Simulation summary

Crystal & Symmetry & Functional & Energy of formation [eV per atom] \\
\hline
hexagonal Co3Ni & P-6m2 & DFT (PBEsol) & 0.00 \\
orthorhombic W2SnGeO8 & Cmm2 & DFT (PBEsol) & -1.81 \\
tetragonal Ba2CoNiTe4 & P4mm & DFT (PBEsol) & -0.88 \\
In2Ga4ScAlO12 & P1 & DFT (PBEsol) & -2.11 \\